DFT (PBEsol) predicts that V-phase AlSc$_2$Si$_2$ (compare: elements) has a DFT energy gap at the PBEsol level of 0.00 eV.

DFT (PBEsol) predicts that HfLuRbO$_4$ in Pmc2$_1$, #26 (compare: mixture) has a DFT energy gap at the PBEsol level of 3.87 eV.